First-principles data

Calculations on an In atom (bonded to 5 O; 2.46 Å from the defect) at an O vacancy with one H 4.6 Å away (charge -1; as H on metal; the missing O was bonded to 3 In and 1 Zn; the metals nearest to the vacant site are In at 1.7 Å, In at 2.3 Å, In at 2.5 Å, In at 2.5 Å and Zn at 3.5 Å) in amorphous In-Zn oxide (In:Zn = 1:1) with HSE06 on r2SCAN geometries (remark: such values missed their lab check, which had only other elements; a learned potential made the glass; it may ionize in a larger cell; metals trap two of the electrons, and in HSE06 such forms are almost never as stable as charge +1; the sign means little, as η is near 1) yield a quadrupole coupling C_Q of ¹¹⁵In of 164 MHz.
With r²SCAN, we obtain for an In atom (bonded to 5 O; to 4 O without the defect; 2.88 Å from the defect) at interstitial H (charge +1; as a hydroxyl; nearest metals Zn at 2.4 Å, Zn at 2.4 Å, Zn at 2.5 Å, In at 2.7 Å and Zn at 2.7 Å) in amorphous In-Zn-O with In:Zn = 1:5 (remark: such values missed their lab check, which had only other elements; a learned potential made the glass) a quadrupole coupling C_Q of ¹¹⁵In of -281 MHz and a field-gradient asymmetry η of 0.81.
Calculations on an In atom (bonded to 6 O; 3.63 Å from the defect) at an O vacancy (charge 0; the missing O was bonded to 1 In and 2 Ga; nearest metals Ga at 1.2 Å, In at 2.2 Å, Ga at 2.6 Å, Ga at 2.8 Å and Ga at 3.5 Å) in amorphous In-Ga-O with In:Ga = 1:2 with LAK on r2SCAN geometries (remark: such values missed their lab check, which had only other elements; a learned potential made the glass; the sign means little, as η is near 1) yield a quadrupole coupling C_Q of ¹¹⁵In of 190 MHz.
Calculations on an In atom (with a share of the trapped electrons; neighbours O at 2.07, 2.09 and 2.20 Å; nearest metal In at 2.86 Å; 1.93 Å from the defect) at an O vacancy (charge 0; the missing O was bonded to 4 In; nearest metals In at 1.5 Å, In at 1.9 Å, In at 2.4 Å, In at 2.6 Å and In at 3.7 Å) in amorphous In-Ga-Zn-O (In:Ga:Zn = 10:1:1) with r²SCAN (remark: such values missed their lab check, which had only other elements; a learned potential made the glass; includes a lasting rearrangement of the glass) yield a quadrupole coupling C_Q of ¹¹⁵In of 237 MHz and a field-gradient asymmetry η of 0.81.
Calculations on an In atom (bonded to 5 O; to 6 O without the defect; 2.55 Å from the defect) at an O vacancy (charge +2; the missing O was bonded to 2 In and 1 Ga; nearest metals Ga at 2.0 Å, In at 2.3 Å, In at 2.6 Å, Ga at 2.9 Å and Ga at 3.7 Å) in amorphous In-Ga-O with In:Ga = 2:1 with r²SCAN (remark: such values missed their lab check, which had only other elements; a learned potential made the glass) yield a quadrupole coupling C_Q of ¹¹⁵In of 240 MHz and a field-gradient asymmetry η of 0.51.
Calculations on an In atom (bonded to 6 O at 2.09 to 2.30 Å) in amorphous In-Ga-Zn-O (In:Ga:Zn = 5:1:6) (sample 7, generated by quenching, no defect introduced) with HSE06 on r2SCAN geometries (remark: such values missed their lab check, which had only other elements; a learned potential made the glass) yield a quadrupole coupling C_Q of ¹¹⁵In of -176 MHz.
Calculations on an In atom (neighbours O at 2.06, 2.09, 2.09, 2.09 and 2.28 Å; nearest metal In at 3.25 Å; 2.26 Å from the defect) at an O vacancy (charge +2; the missing O was bonded to 3 In and 1 Zn; nearest metals In at 2.3 Å, In at 2.3 Å, In at 2.6 Å, Zn at 2.7 Å and In at 3.3 Å) in amorphous In-Zn oxide (In:Zn = 2:1) with HSE06 on r2SCAN geometries (remark: such values missed their lab check, which had only other elements; a learned potential made the glass; includes a lasting rearrangement of the glass) yield a quadrupole coupling C_Q of ¹¹⁵In of -218 MHz and a field-gradient asymmetry η of 0.22.
With HSE06 on r2SCAN geometries, we obtain for an In atom (bonded to 7 O at 2.13 to 2.58 Å) in amorphous In-Ga-Zn oxide (In:Ga:Zn = 2:1:2) (defect-free, quenched sample 5) (remark: such values missed their lab check, which had only other elements; a learned potential made the glass) a quadrupole coupling C_Q of ¹¹⁵In of -101 MHz.
Calculations on an In atom (bonded to 6 O at 2.13 to 2.22 Å) in amorphous In-Ga-Zn-O (In:Ga:Zn = 3:1:1) (sample 7, generated by quenching, no defect introduced) with r²SCAN (remark: such values missed their lab check, which had only other elements; a learned potential made the glass) yield a quadrupole coupling C_Q of ¹¹⁵In of -57 MHz and a field-gradient asymmetry η of 0.84.
Calculations on an In atom (bonded to 6 O; 2.53 Å from the defect) at an O vacancy (charge +2; the missing O was bonded to 2 In and 1 Ga; nearest metals Ga at 2.3 Å, In at 2.5 Å, In at 2.5 Å, Ga at 2.6 Å and In at 2.9 Å) in amorphous In-Ga oxide (In:Ga = 3:1) with LAK on r2SCAN geometries (remark: such values missed their lab check, which had only other elements; a learned potential made the glass) yield a quadrupole coupling C_Q of ¹¹⁵In of -275 MHz.
With HSE06 on r2SCAN geometries, we obtain for an In atom (neighbours O at 2.06, 2.13, 2.25 and 2.54 Å; H at 1.71 Å; nearest metal Zn at 3.05 Å; 1.71 Å from the defect) at an O vacancy with one H 2.8 Å away (charge -1; as H on metal; the missing O was bonded to 4 In; the metals nearest to the vacant site are In at 1.7 Å, In at 2.0 Å, In at 2.2 Å, In at 2.4 Å and Ga at 3.4 Å) in amorphous In-Ga-Zn-O (In:Ga:Zn = 3:2:1) (remark: such values missed their lab check, which had only other elements; a learned potential made the glass; it may ionize in a larger cell; metals trap two of the electrons, and in HSE06 such forms are almost never as stable as charge +1) a quadrupole coupling C_Q of ¹¹⁵In of -544 MHz and a field-gradient asymmetry η of 0.35.
With HSE06 on r2SCAN geometries, we obtain for an In atom (bonded to 5 O; 3.99 Å from the defect) at an O vacancy (charge 0; the missing O was bonded to 4 In; nearest metals In at 1.7 Å, In at 2.2 Å, In at 2.3 Å, In at 2.6 Å and In at 3.8 Å) in amorphous In₂O₃ (remark: such values missed their lab check, which had only other elements; a learned potential made the glass; it may ionize in a larger cell; includes a lasting rearrangement of the glass) a quadrupole coupling C_Q of ¹¹⁵In of -184 MHz.
With r²SCAN, we obtain for an In atom (with a share of the trapped electrons; neighbours O at 2.14, 2.21, 2.22 and 2.32 Å; nearest metal In at 2.85 Å; 2.85 Å from the defect) at interstitial H (charge -1; as a hydroxyl; nearest metals Zn at 2.5 Å, In at 2.6 Å, In at 2.9 Å, In at 2.9 Å and In at 3.0 Å) in amorphous In-Zn-O with In:Zn = 5:1 (remark: such values missed their lab check, which had only other elements; a learned potential made the glass; it may ionize in a larger cell; metals trap two of the electrons, and in HSE06 such forms are almost never as stable as charge +1) a quadrupole coupling C_Q of ¹¹⁵In of -194 MHz and a field-gradient asymmetry η of 0.60.
Calculations on an In atom (bonded to 6 O at 2.16 to 2.26 Å) in amorphous In-Ga-Zn-O (In:Ga:Zn = 1:3:2) (sample 8, generated by quenching, no defect introduced) with r²SCAN (remark: such values missed their lab check, which had only other elements; a learned potential made the glass) yield a quadrupole coupling C_Q of ¹¹⁵In of -65 MHz and a field-gradient asymmetry η of 0.21.
Calculations on an In atom (bonded to 6 O; 3.49 Å from the defect) at interstitial H (charge -1; as H on metal; nearest metals Ga at 1.8 Å, In at 1.9 Å, Ga at 2.6 Å, In at 2.8 Å and Zn at 3.5 Å) in InGaZnO₄ quenched into the amorphous state at 3 K ps⁻¹ with r²SCAN (remark: such values missed their lab check, which had only other elements; a learned potential made the glass; usually not the lowest form at this charge; includes a lasting rearrangement of the glass; the sign means little, as η is near 1) yield a quadrupole coupling C_Q of ¹¹⁵In of 95 MHz and a field-gradient asymmetry η of 0.92.
Calculations on an In atom (bonded to 6 O; 3.92 Å from the defect) at an O vacancy with one H 2.4 Å away (charge -1; as H on metal; the missing O was bonded to 2 In, 1 Ga and 1 Zn; the metals nearest to the vacant site are In at 1.5 Å, In at 1.8 Å, Zn at 2.6 Å, Ga at 2.9 Å and Zn at 3.7 Å) in amorphous In-Ga-Zn-O (In:Ga:Zn = 5:1:3) with r²SCAN (remark: such values missed their lab check, which had only other elements; a learned potential made the glass; it may ionize in a larger cell; metals trap two of the electrons, and in HSE06 such forms are almost never as stable as charge +1) yield a quadrupole coupling C_Q of ¹¹⁵In of 115 MHz and a field-gradient asymmetry η of 0.69.
Calculations on an In atom (neighbours O at 2.10, 2.11, 2.15, 2.29 and 2.42 Å; H at 1.90 Å; nearest metal In at 3.15 Å; 1.9 Å from the defect) at an O vacancy holding two H (charge 0; as two H on metals; the missing O was bonded to 2 In and 2 Zn; nearest metals In at 2.2 Å, In at 2.2 Å, Zn at 2.4 Å, Zn at 3.1 Å and Zn at 3.1 Å) in amorphous In-Ga-Zn-O (In:Ga:Zn = 2:1:3) with HSE06 on r2SCAN geometries (remark: such values missed their lab check, which had only other elements; a learned potential made the glass; the sign means little, as η is near 1) yield a quadrupole coupling C_Q of ¹¹⁵In of 141 MHz and a field-gradient asymmetry η of 0.99.
Calculations on an In atom (bonded to 5 O and 1 H; to 6 O without the defect; 2.02 Å from the defect) at an O vacancy holding one H (charge -1; as H on metal; the missing O was bonded to 1 In, 1 Ga and 1 Zn; nearest metals Ga at 1.7 Å, In at 2.0 Å, Zn at 2.2 Å, Ga at 3.2 Å and Ga at 3.7 Å) in amorphous In-Ga-Zn oxide (In:Ga:Zn = 1:4:1) with r²SCAN (remark: such values missed their lab check, which had only other elements; a learned potential made the glass; metals trap two of the electrons, and in HSE06 such forms are almost never as stable as charge +1) yield a quadrupole coupling C_Q of ¹¹⁵In of -185 MHz and a field-gradient asymmetry η of 0.36.
With HSE06 on r2SCAN geometries, we obtain for an In atom (bonded to 6 O; 3.97 Å from the defect) at an O vacancy holding one H (charge +1; as H on metal; the missing O was bonded to 2 In and 1 Ga; nearest metals Ga at 1.7 Å, In at 2.4 Å, In at 2.6 Å, In at 3.3 Å and In at 3.6 Å) in amorphous In-Ga-Zn oxide (In:Ga:Zn = 4:1:1) (remark: such values missed their lab check, which had only other elements; a learned potential made the glass) a quadrupole coupling C_Q of ¹¹⁵In of 295 MHz.
Calculations on an In atom (bonded to 5 O at 2.08 to 2.27 Å) in amorphous In-Ga-Zn-O (In:Ga:Zn = 1:2:1) (sample 7, generated by quenching, no defect introduced) with HSE06 on r2SCAN geometries (remark: such values missed their lab check, which had only other elements; a learned potential made the glass) yield a quadrupole coupling C_Q of ¹¹⁵In of -169 MHz.
Calculations on an In atom (bonded to 6 O; to 7 O without the defect; 2.62 Å from the defect) at interstitial H (charge -1; as a hydroxyl; nearest metals Ga at 2.3 Å, Ga at 2.6 Å, In at 2.6 Å, Ga at 2.6 Å and In at 2.7 Å) in amorphous In-Ga-O with In:Ga = 1:1 with LAK on r2SCAN geometries (remark: such values missed their lab check, which had only other elements; a learned potential made the glass; metals trap two of the electrons, and in HSE06 such forms are almost never as stable as charge +1; includes a lasting rearrangement of the glass) yield a quadrupole coupling C_Q of ¹¹⁵In of -180 MHz.
With HSE06 on r2SCAN geometries, we obtain for an In atom (with a share of the trapped electrons; neighbours O at 2.19, 2.24, 2.24 and 2.34 Å; nearest metal Zn at 2.78 Å; 2.46 Å from the defect) at interstitial H (charge -1; as a hydroxyl; nearest metals In at 2.5 Å, Zn at 2.5 Å, Zn at 2.6 Å, Zn at 2.6 Å and Zn at 2.7 Å) in amorphous In-Zn-O with In:Zn = 1:3 (remark: such values missed their lab check, which had only other elements; a learned potential made the glass; it may ionize in a larger cell; metals trap two of the electrons, and in HSE06 such forms are almost never as stable as charge +1; includes a lasting rearrangement of the glass) a quadrupole coupling C_Q of ¹¹⁵In of -194 MHz and a field-gradient asymmetry η of 0.74.
Calculations on an In atom (bonded to 5 O at 2.10 to 2.16 Å) in amorphous In-Ga-Zn-O (In:Ga:Zn = 1:1:2) (sample 7, generated by quenching, no defect introduced) with r²SCAN (remark: such values missed their lab check, which had only other elements; a learned potential made the glass) yield a quadrupole coupling C_Q of ¹¹⁵In of 194 MHz and a field-gradient asymmetry η of 0.66.